DFT results

| crystal | system | method | remark | result |
|---|---|---|---|---|
| bare monoclinic WO3(001) | ordered monolayer of the sulfonic acid C8H18O3S (R-SO3H → RSO3* + H*, R = octyl, H* on a surface anion), 1.84 molecules per nm², 1 per cell | BEEF-vdW on rev-vdW-DF2 geometries | this kind of calculation missed its lab check; such changes were mostly too negative; protons moved, so the layer isn't quite the equation's product | change in work function on coating (the step in the vacuum level, with no band bending) -0.74 eV |
| pristine Ru(0001) | ordered monolayer of the carboxylic acid C13H10O2 (R-COOH → RCOO* + ½ H2, R = biphenyl-4-yl), 3.17 molecules per nm², 1 per cell | r2SCAN+rVV10 on rev-vdW-DF2 geometries | this kind of calculation missed its lab check; such changes were mostly too negative | change in work function on coating -1.52 eV |
| pristine Cu(111) | ordered monolayer of the phosphonic acid C8H19O3P (R-PO(OH)2 → RPO3H* + ½ H2, R = octyl), 5.21 molecules per nm², 2 per cell | BEEF-vdW on rev-vdW-DF2 geometries | this kind of calculation missed its lab check; such changes were mostly too negative | change in work function on coating -1.11 eV |
| pristine Co(0001) | ordered monolayer of the phosphonic acid C11H25O3P (R-PO(OH)2 → RPO3H* + ½ H2, R = undecyl), 3.17 molecules per nm², 1 per cell | rev-vdW-DF2 | this kind of calculation missed its lab check; such changes were mostly too negative | change in work function on coating -1.02 eV |
| pristine W(110) | ordered monolayer of the sulfonic acid C12H26O3S (R-SO3H → RSO3* + ½ H2, R = dodecyl), 4.72 molecules per nm², 1 per cell | optB88-vdW on rev-vdW-DF2 geometries | this kind of calculation missed its lab check; such changes were mostly too negative; noisy by about 0.05 eV | change in work function on coating -3.43 eV |
| H-passivated Si(111) surface with one H per top-layer Si | ordered monolayer of the alkene C6H12 (Si-H* + R-CH=CH2 → Si-CH2CH2R*, R = butyl), 3.13 molecules per nm², 2 per cell | rev-vdW-DF2 | this kind of calculation missed its lab check; such changes were mostly too negative | change in work function on coating (the step in the vacuum level, with no band bending) -0.61 eV |
| bare monoclinic ZrO2(-111) | ordered monolayer of the sulfonic acid C12H26O3S (R-SO3H → RSO3* + H*, R = dodecyl, H* on a surface anion), 4.51 molecules per nm², 2 per cell | BEEF-vdW on rev-vdW-DF2 geometries | this kind of calculation missed its lab check; such changes were mostly too negative | change in work function on coating (the step in the vacuum level, with no band bending) -0.31 eV |
| pristine Ta(110) | ordered monolayer of the thiol C6H6S (R-SH → RS* + ½ H2, R = phenyl), 3.72 molecules per nm², 2 per cell | optB88-vdW on rev-vdW-DF2 geometries | this kind of calculation missed its lab check; such changes were mostly too negative; noisy by about 0.05 eV; a packing with broken molecules is lower, so the layer may not last | change in work function on coating -1.82 eV |
| bare anatase TiO2(101) slab | ordered monolayer of the thiol C11H24OS (R-SH → RS* + H*, R = 11-hydroxyundecyl, H* on a surface anion), 3.45 molecules per nm², 2 per cell | r2SCAN+rVV10 on rev-vdW-DF2 geometries | this kind of calculation missed its lab check; such changes were mostly too negative; protons moved, so the layer isn't quite the equation's product | change in work function on coating (the step in the vacuum level, with no band bending) -0.76 eV |
| pristine (001) facet of monoclinic-phase HfO2 | ordered monolayer of the amine C10H6F17N (R-NH2 → RNH2*, R = 1H,1H,2H,2H-perfluorodecyl), 1.9 molecules per nm², 1 per cell | optB88-vdW on rev-vdW-DF2 geometries | this kind of calculation missed its lab check; such changes were mostly too negative | change in work function on coating (the step in the vacuum level, with no band bending) -0.65 eV |
| α-Al2O3(0001) (hydroxylated, 15.3 μ-OH/nm²) | ordered monolayer of the aminosilane C14H16F17NSi (O-H* + R-SiMe2(NMe2) → O-SiMe2R* + HNMe2, R = 1H,1H,2H,2H-perfluorodecyl), 2.04 molecules per nm², 2 per cell | optB88-vdW on rev-vdW-DF2 geometries | this kind of calculation missed its lab check; such changes were mostly too negative | change in work function on coating (the step in the vacuum level, with no band bending) 1.00 eV |
| pristine Ag(111) | ordered monolayer of the thiol C2H6S (R-SH → RS* + ½ H2, R = ethyl), 5.56 molecules per nm², 2 per cell | r2SCAN+rVV10 on rev-vdW-DF2 geometries | this kind of calculation missed its lab check; without the metal adatoms that real thiolates bind; such changes were mostly too negative | change in work function on coating -0.50 eV |
| bare Au(111) | ordered monolayer of the thiol C11H24S (R-SH → RS* + ½ H2, R = undecyl), 5.49 molecules per nm², 2 per cell | r2SCAN+rVV10 on rev-vdW-DF2 geometries | this kind of calculation missed its lab check; without the metal adatoms that real thiolates bind; such changes were mostly too negative; without the herringbone reconstruction | change in work function on coating -1.40 eV |
| clean (100) facet of TiN | ordered monolayer of the amine C6H7N (R-NH2 → RNH2*, R = phenyl), 3.74 molecules per nm², 1 per cell | rev-vdW-DF2 | this kind of calculation missed its lab check; such changes were mostly too negative | change in work function on coating -1.03 eV |
| pristine Mo(110) | ordered monolayer of the carboxylic acid C13H10O2 (R-COOH → RCOO* + ½ H2, R = biphenyl-4-yl), 4.77 molecules per nm², 2 per cell | rev-vdW-DF2 | this kind of calculation missed its lab check; such changes were mostly too negative | change in work function on coating -1.93 eV |
| clean (111) facet of Cu2O | ordered monolayer of the thiol C10H5F17S (R-SH → RS* + H*, R = 1H,1H,2H,2H-perfluorodecyl, H* on a surface anion), 1.61 molecules per nm², 1 per cell | BEEF-vdW on rev-vdW-DF2 geometries | this kind of calculation missed its lab check; such changes were mostly too negative; a non-stoichiometric surface may be more stable; includes a rearrangement of the surface | change in work function on coating (the step in the vacuum level, with no band bending) -0.40 eV |